## tetragonal K2HBr (No. 123)
PET-OMAD-S (machine-learned potential) results
remark: doubtful: the cell and its end members may not have kept one structure
energy relative to the composition-weighted average of KBr and KH in their Fm-3m forms: 55.38 meV atom⁻¹

## cubic K4H3Br (No. 221)
rSCAN results
remark: doubtful: it includes the strain energy of another functional's geometry
energy relative to the composition-weighted average of KBr and KH in their Fm-3m forms: 69.56 meV atom⁻¹